r²SCAN+rVV10 gives one NO molecule in As$_2$Se$_3$ in the amorphous state (guest in the most stable position of one cell, its centre 2.8 Å from the nearest atom of the empty glass, nearest guest–host pair N–Se at 2.75 Å) (remark: not checked against measurements; a learned potential made the glass; the search can miss sites where the gas takes an electron or reacts) a solution energy (relative to the free gas, negative if bound) of -0.36 eV and a change in zero-point energy on dissolution of 0.03 eV.
DD-PBE0 on r²SCAN geometries predicts that one additional Mo atom in an amorphous SiOₓ network with x = 1.75 (in the 0 charge state, mean over the most stable site of each cell) (remark: not checked against measurements; the glass is a bond-switching model) has a solution energy relative to a free Mo atom of -0.65 eV.
PBEsol on r²SCAN geometries predicts that Pd on W's site in WC (space group P-6m2) (rich limits set by the pure elements or spontaneous vacancies, ignoring other compounds) (remark: not checked against measurements) has a defect formation energy of dissolved Pd, W-rich chemical potentials, bulk Pd reference of 3.60 eV and a defect formation energy of dissolved Pd, C-rich chemical potentials, bulk Pd reference of 3.10 eV.
PBEsol on r²SCAN geometries predicts that the point defect $\mathrm{Li_{Si}}$ in IrSi (iridium monosilicide) (space group No. 62) (remark: not checked against measurements) has a dissolution energy of Li with elemental bulk Li and Si as reference states of 1.99 eV.
RPBE on r²SCAN geometries predicts that the point defect $\mathrm{Y_{Re}}$ in Re (rhenium) (space group No. 194) (remark: not checked against measurements; may not be converged with the cell's size) has a solution energy of Y relative to bulk Y of 2.83 eV.
PBEsol on rescaled r²SCAN geometries predicts that Cl bound to the V vacancy in VN (vanadium mononitride) (space group No. 187) (Cl coordinated by 6 N and 3 V, vacancy formation energy included, Cl referenced to Cl$_2$ gas and removed V to elemental V) (remark: not checked against measurements) has a solution energy without ZPE correction of 9.03 eV and an E$_{sol}$ incl. r2SCAN ZPE of 9.06 eV.
r2SCAN meta-GGA gives an V atom dissolved interstitially in amorphous Zr$_{41}$Si$_{11}$N$_{48}$ (initially placed in the largest voids and relaxed, averaged over sites) (remark: not checked against measurements; a learned potential made the glass) a solution energy referenced to bulk V of 0.18 eV.
r2SCAN meta-GGA predicts that the point defect $\mathrm{Mg_{Mo}}$ in MoC (molybdenum monocarbide) (space group No. 187) (remark: not checked against measurements) has a dissolution energy of Mg with elemental bulk Mg and Mo as reference states of 3.52 eV.
r2SCAN meta-GGA gives one additional Rh atom in an amorphous SiOₓ network with x = 1.75 (total charge +2, E$_F$ halfway between the band edges, sample mean over cells with the metal at each cell's lowest-energy site) (remark: not checked against measurements; the glass is a bond-switching model) a solution energy referenced to bulk Rh of 5.85 eV and a solution energy relative to a free Rh atom of 0.45 eV.
r2SCAN meta-GGA gives the point defect $\mathrm{Hf_{Mo}}$ in MoP (molybdenum phosphide) (space group No. 187) (chemical-potential range limited by precipitation of the pure elements or by vacancies forming spontaneously, without other compounds as competing phases) (remark: not checked against measurements) a defect formation energy of dissolved Hf, Mo-rich chemical potentials, bulk Hf reference of -0.65 eV and a defect formation energy of dissolved Hf, P-rich chemical potentials, bulk Hf reference of -2.06 eV.
RPBE on r²SCAN geometries predicts that the point defect $\mathrm{Ru_{i}}$ in ZrSi$_2$ (zirconium disilicide) (space group No. 63) (remark: not checked against measurements) has a solution energy of Ru relative to bulk Ru of -0.78 eV.
optB86b-vdW on r²SCAN geometries predicts that the point defect $\mathrm{Be_{i}}$ in V$_2$N (divanadium nitride) (space group No. 162) (remark: not checked against measurements) has a solution energy of Be relative to bulk Be of 2.53 eV.
optB86b-vdW on r²SCAN geometries gives interstitial Zn in TaN (space group P-62m) (remark: not checked against measurements; may not be converged with the cell's size; it pushes an atom of N off its site) a solution energy of Zn relative to bulk Zn of 7.60 eV.
RPBE on rescaled r²SCAN geometries predicts that C trapped at a vacancy of Si in NbSi2 (space group P6222) (C next to 3 Si, including the vacancy's formation, C taken from diamond, removed Si referred to the pure element) (remark: not checked against measurements) has a solution energy without ZPE correction of 3.39 eV.
HSE06 on r²SCAN geometries predicts that an Rh atom dissolved interstitially in amorphous Si$_4$O$_5$N$_2$ (total charge +1, E$_F$ halfway between the band edges, sample mean over cells with the metal at each cell's lowest-energy site) (remark: not checked against measurements; a learned potential made the glass) has a solution energy relative to a free Rh atom of -2.14 eV.
RPBE on r²SCAN geometries predicts that the point defect $\mathrm{Cr_{Si}}$ in Ti$_3$SiC$_2$ (titanium silicocarbide) (space group No. 194) (remark: not checked against measurements) has a dissolution energy of Cr with elemental bulk Cr and Si as reference states of 1.90 eV.
RPBE on r²SCAN geometries gives the point defect $\mathrm{Sb_{C}}$ in ZrC (zirconium monocarbide) (space group No. 225) (chemical-potential range limited by precipitation of the pure elements or by vacancies forming spontaneously, without other compounds as competing phases) (remark: not checked against measurements) a defect formation energy of dissolved Sb, Zr-rich chemical potentials, bulk Sb reference of 4.20 eV and a defect formation energy of dissolved Sb, C-rich chemical potentials, bulk Sb reference of 5.08 eV.
rev-vdW-DF2 on r²SCAN+rVV10 geometries predicts that one H2 molecule in GeO$_2$ in the amorphous state (guest in the most stable position of one cell, its centre 2.72 Å from the nearest atom of the empty glass, nearest guest–host pair H–O at 2.52 Å) (remark: not checked against measurements; a learned potential made the glass) has a solution energy (relative to the free gas, negative if bound) of -0.13 eV.
r2SCAN meta-GGA predicts that the point defect $\mathrm{S_{i}}$ in Ni$_2$Al$_3$ (space group No. 164) (most stable, S-for-Ni kick-out, S surrounded by 7 Al, host Ni relaxed off lattice sites, μ_S from H$_2$S with loss of H$_2$) (remark: not checked against measurements; the lowest interstitial has a host atom off its site, which may take a high barrier to reach; in the undisturbed crystal it would dissolve less, bind to vacancies more strongly and perhaps move faster) has a solution energy without ZPE correction of 1.56 eV and an E$_{sol}$ (with ZPE) of 1.47 eV.
DD-PBE0 on r²SCAN geometries gives an Co atom dissolved interstitially in amorphous TiSi$_2$O$_6$ (total charge -1, E$_F$ halfway between the band edges, sample mean over cells with the metal at each cell's lowest-energy site) (remark: not checked against measurements; a learned potential made the glass; an electronic state is unsure; charge or spin leaves the guest in some cells; this method may prefer other sites) a solution energy relative to a free Co atom of 0.84 eV.
RPBE on r²SCAN geometries predicts that the point defect $\mathrm{Y_{Au}}$ in AuAl$_2$ (purple gold) (space group No. 225) (chemical-potential range limited by precipitation of the pure elements or by vacancies forming spontaneously, without other compounds as competing phases) (remark: not checked against measurements) has a defect formation energy of dissolved Y, Au-rich chemical potentials, bulk Y reference of 2.96 eV and a defect formation energy of dissolved Y, Al-rich chemical potentials, bulk Y reference of 1.71 eV.
PBEsol on r²SCAN geometries gives a single Al impurity atom in amorphous BN with sp² bonding (total charge +3, E$_F$ halfway between the band edges, sample mean over cells with the metal at each cell's lowest-energy site) (remark: not checked against measurements; the glass is a bond-switching model; the glass settled further in some cells; charge or spin leaves the guest in some cells; an electronic state is unsure; this method may prefer other sites) a solution energy referenced to bulk Al of 1.25 eV and a solution energy relative to a free Al atom of -2.56 eV.
optB86b-vdW on r²SCAN geometries gives a Mn substitutional on C in hafnium(IV) carbide (space group Fm-3m, No. 225) (rich limits from the elemental reference phases or the onset of spontaneous vacancy formation, neglecting secondary compound phases) (remark: not checked against measurements) a defect formation energy of dissolved Mn, Hf-rich chemical potentials, bulk Mn reference of 5.04 eV and a defect formation energy of dissolved Mn, C-rich chemical potentials, bulk Mn reference of 6.46 eV.
DD-PBE0 on r²SCAN geometries predicts that an Ni atom dissolved interstitially in amorphous Si$_4$O$_5$N$_2$ (total charge +2, E$_F$ halfway between the band edges, sample mean over cells with the metal at each cell's lowest-energy site) (remark: not checked against measurements; a learned potential made the glass) has a solution energy relative to a free Ni atom of -0.90 eV.
PBEsol on r²SCAN geometries gives a Bi-for-Al substitution in RuAl (space group Pm-3m, #221) (remark: not checked against measurements) a dissolution energy of Bi with elemental bulk Bi and Al as reference states of 2.71 eV.
r2SCAN meta-GGA gives the point defect $\mathrm{Al_{Rh}}$ in RhSi (rhodium silicide) (space group No. 62) (chemical-potential range limited by precipitation of the pure elements or by vacancies forming spontaneously, without other compounds as competing phases) (remark: not checked against measurements) a defect formation energy of dissolved Al, Rh-rich chemical potentials, bulk Al reference of 1.74 eV and a defect formation energy of dissolved Al, Si-rich chemical potentials, bulk Al reference of 0.05 eV.
DD-PBE0 on r²SCAN geometries predicts that an Zn atom dissolved interstitially in amorphous Na$_2$Si$_2$O$_5$ (total charge +1, E$_F$ halfway between the band edges, sample mean over cells with the metal at each cell's lowest-energy site) (remark: not checked against measurements; a learned potential made the glass) has a solution energy relative to a free Zn atom of -0.97 eV.
optB86b-vdW on r²SCAN geometries predicts that the point defect $\mathrm{Bi_{Co}}$ in CoSi$_2$ (cobalt disilicide) (space group No. 225) (chemical-potential range limited by precipitation of the pure elements or by vacancies forming spontaneously, without other compounds as competing phases) (remark: not checked against measurements) has a defect formation energy of dissolved Bi, Co-rich chemical potentials, bulk Bi reference of 5.18 eV and a defect formation energy of dissolved Bi, Si-rich chemical potentials, bulk Bi reference of 3.84 eV.
optB86b-vdW on r²SCAN geometries predicts that the point defect $\mathrm{Hf_{Ta}}$ in TaC (tantalum monocarbide) (space group No. 225) (chemical-potential range limited by precipitation of the pure elements or by vacancies forming spontaneously, without other compounds as competing phases) (remark: not checked against measurements) has a defect formation energy of dissolved Hf, Ta-rich chemical potentials, bulk Hf reference of -1.72 eV and a defect formation energy of dissolved Hf, C-rich chemical potentials, bulk Hf reference of -2.31 eV.
HSE06 on r²SCAN geometries predicts that normal-density amorphous SiO$_2$ prepared by bond switching with a single W interstitial (total charge +3, E$_F$ halfway between the band edges, sample mean over cells with the metal at each cell's lowest-energy site) (remark: not checked against measurements; the glass is a bond-switching model) has a solution energy relative to a free W atom of 1.08 eV.
optB86b-vdW on r²SCAN geometries predicts that the point defect $\mathrm{Ga_{C}}$ in TiC (titanium monocarbide) (space group No. 225) (chemical-potential range limited by precipitation of the pure elements or by vacancies forming spontaneously, without other compounds as competing phases) (remark: not checked against measurements) has a defect formation energy of dissolved Ga, Ti-rich chemical potentials, bulk Ga reference of 2.73 eV and a defect formation energy of dissolved Ga, C-rich chemical potentials, bulk Ga reference of 3.59 eV.
r2SCAN meta-GGA predicts that an Be atom dissolved interstitially in amorphous W$_4$N (initially placed in the largest voids and relaxed, averaged over sites) (remark: not checked against measurements; a learned potential made the glass; the glass settled further at some sites) has a solution energy referenced to bulk Be of -0.37 eV.